DFT results

hydroxylated m-ZrO2(-111) at a bridging OH coverage of 4.5 nm⁻², surface Zr atom (bonded to 7 O, and to F of the adsorbate; 1.7 Å below the adsorbate-free surface's top heavy atom) beside intact adsorbed BF3, coverage 0.75 per nm² by r2SCAN ΔSCF on r2SCAN+rVV10 geometries (remark: its lab check passed, but had no case like this; a bond of the surface opens; less sure for a transition metal in a compound) → Zr 3d5/2 binding energy shift relative to the substrate peak 0.33 eV, initial-state contribution to the Zr 3d5/2 core-level shift relative to the substrate peak 0.20 eV, final-state (screening) contribution to the Zr 3d5/2 binding energy shift from the substrate line 0.13 eV